First-principles data

compound	system	theory	remark	Hf 4f binding energy shift relative to defect-free bulk in the initial-state approximation (single atom 2.2 Å from the defect centre) [eV]	Hf 4f binding energy shift relative to defect-free bulk in the initial-state approximation (single atom 2.6 Å from the defect centre) [eV]	Hf 4f binding energy shift relative to defect-free bulk in the initial-state approximation (single atom 3.0 Å from the defect centre) [eV]	Hf 4f binding energy shift relative to defect-free bulk in the initial-state approximation (single atom 3.1 Å from the defect centre) [eV]	Hf 4f binding energy shift relative to defect-free bulk in the initial-state approximation (single atom 3.5 Å from the defect centre) [eV]
monoclinic hafnium dioxide	(C_{O}–N_{O}) defect complex, O site (3 × Hf, 2.04–2.14 Å), q = +3	r2SCAN meta-GGA	such values missed their lab check, which had only other elements; the frozen core may make Hf's shifts 10 to 20% too large	0.99	0.64	0.80	0.92	0.79